ordered AlP0.5Sb0.5 in #160, at 4 GPa | DFT-r2SCAN | lowest q = 0 optical phonon frequency ν_opt (minus sign if imaginary): 73.24 1/cm
Ga5P2As2Sb in #8, +2% biaxial strain in the (001) plane | GFN1-xTB (tight binding) | strain energy E_s: 6.051 meV/atom | mean in-plane stress (negative in compression): 1.957 GPa
ordered CoAl0.5Ga0.5 in #225, on the lattice of Co2MnGa | DFT-PBEsol | magnetization M: 0.0 μB/atom
Sr2ZrSnO6 in Pmm2 | DFT-PBEsol | ΔH_f: -2.8 eV/atom